* Hf5TiMo2C4N4 (space group C2): r2SCAN meta-GGA mixing enthalpy with respect to Imm2 Ti3MoC2N2 and Imm2 Hf3MoC2N2 13.82 meV/atom